1. amorphous InGaZnO4 (a-InGaZnO4), O atom (bonded to 2 In and 2 Ga; 2.71 Å from the defect) at an O vacancy (charge 0; the missing O was bonded to 3 In and 1 Zn; nearest metals In at 1.5 Å, In at 2.0 Å, In at 2.4 Å, Zn at 2.5 Å and Zn at 3.1 Å): DFT (r2SCAN) (remark: not checked against measurements; a learned potential made the glass; with the core hole its sign may differ) initial-state O 1s binding-energy shift (relative to its element's mean in the defect-free film) -0.20 eV, initial-state O 1s binding-energy shift (relative to the same atom without the defect) -0.17 eV
2. amorphous In-Ga-Zn oxide (In:Ga:Zn = 2:1:2), O atom (bonded to 2 In and 2 Zn; 2.51 Å from the defect) at interstitial H (charge -1; as H on metal; nearest metals Zn at 1.6 Å, In at 2.0 Å, Zn at 2.8 Å, Zn at 3.5 Å and Zn at 3.6 Å): DFT (r2SCAN) (remark: not checked against measurements; a learned potential made the glass; usually not the lowest form at this charge; without the cell's charged background, about 0.2 eV higher per unit of positive charge; with the core hole its sign may differ) initial-state O 1s binding-energy shift (relative to its element's mean in the defect-free film) 0.12 eV, initial-state O 1s binding-energy shift (relative to the same atom without the defect) -0.22 eV
3. amorphous In-Ga-Zn-O (In:Ga:Zn = 3:1:1), O atom (bonded to 4 In; 2.79 Å from the defect) at an O vacancy (charge 0; the missing O was bonded to 3 In and 1 Ga; nearest metals In at 2.1 Å, In at 2.1 Å, Ga at 2.2 Å, In at 2.4 Å and In at 2.6 Å): DFT (r2SCAN) (remark: not checked against measurements; a learned potential made the glass; it may ionize in a larger cell; with the core hole its sign may differ) initial-state O 1s binding-energy shift (relative to its element's mean in the defect-free film) 0.06 eV, initial-state O 1s binding-energy shift (relative to the same atom without the defect) 0.35 eV
4. amorphous InZnO_x (In/Zn = 5/1), O atom (bonded to 3 In and 1 Zn; 3.64 Å from the defect) at an O vacancy holding one H (charge -1; as H on metal; the missing O was bonded to 3 In; nearest metals In at 1.9 Å, In at 2.0 Å, In at 2.4 Å, In at 2.7 Å and Zn at 4.0 Å): DFT (r2SCAN) (remark: not checked against measurements; a learned potential made the glass; the structure isn't a minimum in HSE06; it may ionize in a larger cell; metals trap two of the electrons, and in HSE06 such forms are almost never as stable as charge +1; without the cell's charged background, about 0.2 eV higher per unit of positive charge; with the core hole its sign may differ) initial-state O 1s binding-energy shift (relative to its element's mean in the defect-free film) 0.27 eV, initial-state O 1s binding-energy shift (relative to the same atom without the defect) 0.07 eV
5. amorphous In-Ga-Zn oxide (In:Ga:Zn = 2:1:1), O atom (bonded to 3 In; 3.16 Å from the defect) at an O vacancy holding one H (charge -1; as H on metal; the missing O was bonded to 2 In and 1 Ga; nearest metals In at 1.9 Å, Ga at 2.1 Å, In at 2.3 Å, Zn at 2.7 Å and Zn at 3.2 Å): DFT (r2SCAN) (remark: not checked against measurements; a learned potential made the glass; it may ionize in a larger cell; metals trap two of the electrons, and in HSE06 such forms are almost never as stable as charge +1; without the cell's charged background, about 0.2 eV higher per unit of positive charge; with the core hole its sign may differ) initial-state O 1s binding-energy shift (relative to its element's mean in the defect-free film) 0.20 eV, initial-state O 1s binding-energy shift (relative to the same atom without the defect) -0.17 eV
6. amorphous In-Ga-Zn oxide (In:Ga:Zn = 1:1:2), O atom (bonded to 2 Ga and 1 Zn; 2.76 Å from the defect) at interstitial H (charge -1; as H on metal; nearest metals Zn at 1.7 Å, Zn at 1.7 Å, Ga at 2.5 Å, Zn at 3.0 Å and Ga at 3.2 Å): DFT (r2SCAN) (remark: not checked against measurements; a learned potential made the glass; usually not the lowest form at this charge; without the cell's charged background, about 0.2 eV higher per unit of positive charge; with the core hole its sign may differ) initial-state O 1s binding-energy shift (relative to its element's mean in the defect-free film) -0.20 eV, initial-state O 1s binding-energy shift (relative to the same atom without the defect) -0.13 eV